Computed values

Calculations on Si2GeO6 [C2] with PBEsol yield an energy of mixing from SiO2 and GeO2 in the P3121 structure of 10.20 meV/atom.